When GaTa₂C MAX phase is calculated with DFT-r2SCAN, the ΔE_O* (r2SCAN) is -2.717 eV.
We ran DFT-r2SCAN on the (110) facet of Rh₂GeAs in Pmc2₁ and found that its ΔE_O* (r2SCAN) is 1.10 eV, its r²SCAN adsorption energy of CO is -1.19 eV and its r²SCAN adsorption energy difference ΔE_O − ΔE_CO is 2.282 eV.
We ran DFT-r2SCAN on the (100) facet of Be₂IrCo in Fm3̄m and found that its ΔE_O* (r2SCAN) is -1.41 eV.
We ran DFT-r2SCAN on the (110) facet of inverse Heusler AlCoFe₂ (slab: large) and found that its ΔE_O* (r2SCAN) is -1.266 eV.
We ran DFT-r2SCAN on the (111) facet of vasilite (Pd₁₆S₇) and found that its ΔE_O* (r2SCAN) is 1.32 eV, its r²SCAN adsorption energy of CO is -1.61 eV and its r²SCAN adsorption energy difference ΔE_O − ΔE_CO is 2.927 eV.
We ran DFT-r2SCAN on the (11-21) surface of YPdIn in P-62m and found that its ΔE_O* (r2SCAN) is -2.407 eV.
When the (112) facet of Bi₂AgY in P4/nmm (slab: large) is calculated with DFT-r2SCAN, the ΔE_O* (r2SCAN) is -0.64 eV.
When the (001) facet of CoGdSi in P4/nmm is calculated with DFT-r2SCAN, the ΔE_O* (r2SCAN) is -1.955 eV.
When the (101̄4) facet of Sc₂SbS in R3̄m is calculated with DFT-r2SCAN, the ΔE_O* (r2SCAN) is -1.211 eV.
We ran DFT-r2SCAN on the (011) facet of Mo₄N₃ in Imm2 and found that its ΔE_O* (r2SCAN) is -2.20 eV, its ΔE_N* (r2SCAN) is -2.23 eV and its r2SCAN adsorption energy of N relative to that of O is -0.032 eV.
We ran DFT-r2SCAN on the (101) surface of ErNiSn in Pnma and found that its ΔE_O* (r2SCAN) is -2.32 eV, its ΔE_C* (r2SCAN) is 2.07 eV and its r2SCAN adsorption energy of C relative to that of O is 4.39 eV.
When the (001) facet of MoLa₂N₃ in Immm (slab: large) is calculated with DFT-r2SCAN, the ΔE_O* (r2SCAN) is -1.01 eV.
We ran DFT-r2SCAN on the (201) facet of lautite (CuAsS) (slab: large) and found that its ΔE_O* (r2SCAN) is 0.597 eV.
We ran DFT-r2SCAN on the (001) facet of TiHf₂N₃ in I4/mmm and found that its ΔE_O* (r2SCAN) is -0.743 eV.
When the (101̄1) facet of Pt₂Ca₃ in R3̄ is calculated with DFT-r2SCAN, the ΔE_O* (r2SCAN) is -1.90 eV, the r²SCAN adsorption energy of CO is -1.20 eV and the r²SCAN adsorption energy difference ΔE_O − ΔE_CO is -0.694 eV.
When the (010) facet of Sn₃Ni₂Ca₃ in Cmcm is calculated with DFT-r2SCAN, the ΔE_O* (r2SCAN) is -1.02 eV, the ΔE_C* (r2SCAN) is 2.74 eV and the r2SCAN adsorption energy of C relative to that of O is 3.77 eV.
We ran DFT-r2SCAN on the (121) facet of perovskite gadolinium nickelate in Pnma and found that its ΔE_O* (r2SCAN) is 2.25 eV.
We ran DFT-r2SCAN on the (10-10) surface of Hf3SiC2 in P63/mmc and found that its ΔE_O* (r2SCAN) is -2.164 eV.
We ran DFT-r2SCAN on the (010) facet of MoBa₂N₃ in Cmce and found that its ΔE_O* (r2SCAN) is -1.38 eV.
We ran DFT-r2SCAN on the (100) surface of SmFe4Al8 in I4/mmm and found that its ΔE_O* (r2SCAN) is -1.93 eV, its ΔE_N* (r2SCAN) is -1.63 eV and its r2SCAN adsorption energy of N relative to that of O is 0.297 eV.
We ran DFT-r2SCAN on the (110) facet of Fe₄LuGe₂ in Pnnm and found that its ΔE_O* (r2SCAN) is -1.92 eV.
When the (0001) facet of CuGeAsSe in R3m is calculated with DFT-r2SCAN, the ΔE_O* (r2SCAN) is 0.973 eV, the r²SCAN adsorption energy of OOH is 4.13 eV and the r²SCAN adsorption energy difference ΔE_O − ΔE_OOH is -3.15 eV.
When the (010) facet of GaHfGe in Cmcm is calculated with DFT-r2SCAN, the ΔE_O* (r2SCAN) is -0.373 eV.
We ran DFT-r2SCAN on the (10-13) surface of Mn2Fe3Al4 in P-3m1 and found that its ΔE_O* (r2SCAN) is -1.535 eV.
We ran DFT-r2SCAN on the (101̄1) facet of Au₂Sb₃ in R3̄m and found that its ΔE_O* (r2SCAN) is 0.679 eV, its r²SCAN adsorption energy of OOH is 3.71 eV and its r²SCAN adsorption energy difference ΔE_O − ΔE_OOH is -3.03 eV.
We ran DFT-r2SCAN on the (001) facet of Al₃Co₄Ge in Pmmm and found that its ΔE_O* (r2SCAN) is -0.973 eV.
We ran DFT-r2SCAN on B19 IrW in Pmma (remark: −1.38 eV on another face) and found that its ΔE_O* (r2SCAN) is -0.81 eV.
When the (101) facet of Ir₂Th₂Si in C2/c is calculated with DFT-r2SCAN, the ΔE_O* (r2SCAN) is -2.72 eV, the ΔE_C* (r2SCAN) is 1.58 eV and the r2SCAN adsorption energy of C relative to that of O is 4.299 eV.
We ran DFT-r2SCAN on the (100) facet of milotaite (PdSbSe) and found that its ΔE_O* (r2SCAN) is 1.49 eV, its r²SCAN adsorption energy of OH is 0.22 eV and its r²SCAN adsorption energy difference ΔE_O − ΔE_OH is 1.28 eV.
We ran DFT-r2SCAN on W₃TiB₄ in Pmm2 (slab: large) (remark: −1.55 eV on another face) and found that its ΔE_O* (r2SCAN) is -0.663 eV.
We ran DFT-r2SCAN on the (100) facet of half-Heusler lanthanum platinum bismuthide in F4̄3m and found that its ΔE_O* (r2SCAN) is -0.502 eV, its r²SCAN adsorption energy of OOH is 2.87 eV and its r²SCAN adsorption energy difference ΔE_O − ΔE_OOH is -3.37 eV.
We ran DFT-r2SCAN on the (001) facet of GaFeMn₄ in C2/m and found that its ΔE_O* (r2SCAN) is -1.38 eV, its ΔE_C* (r2SCAN) is 1.15 eV and its r2SCAN adsorption energy of C relative to that of O is 2.53 eV.